Calculated properties

Q: What does revPBE give for Ga5SbP6 (#1) (remark: doubtful: the gap is so narrow that the bands may be crossed or inverted)?
A: The calculated band gap is 0.14 eV.